Calculated properties

With GGA-PBE, we obtain for tetragonal CoRh$_{4}$Al$_{5}$ (space group P4/m, tetragonal) (10 GPa) a DOS within ~0.2 eV of E$_{F}$ of 0.274 states/eV per atom. With GGA-PBE, we obtain for rhombohedral NaLiNb$_{2}$O$_{6}$ (space group R3, rhombohedral) (remark: doubtful) a harmonic average of the effective mass of holes over crystal directions of 2.496 m_e. Calculations on tetragonal Ag$_{2}$InSbO$_{5}$ (space group P4mm, tetragonal) with r²SCAN yield a volume of 14 Å³/atom. Calculations on LiZnN (space group P42/mmc) with DFT-LDA (remark: doubtful: it includes the strain energy of another functional's geometry) yield an energy relative to the F$\bar{4}$3m ordering of 125.7 meV/atom. With GGA-PBE, we obtain for tetragonal diiron arsenide ((001) plane strained biaxially by +0.75%) a strain along the (001) plane normal of -0.589 %. Calculations on Fe6GaSn (space group P4/mmm) with GGA-PBEsol yield a DOS within ~0.2 eV of E$_{F}$ of 0.533 states/eV per atom, a spin polarization near E$_{F}$ of -66.89 % and a maximum site-projected spin moment of 2.320 μ_B. With r²SCAN, we obtain for cubic AgHgH$_{3}$ (space group Pm$\bar{3}$m, cubic) (lattice parameters set to NaHgH$_{3}$ values) a DOS within ~0.2 eV of E$_{F}$ of 0.158 states/eV per atom. With GGA-PBE, we obtain for CsPbF2I (space group Pmmm) a ΔE$_{f}$ of -2.0 eV/atom.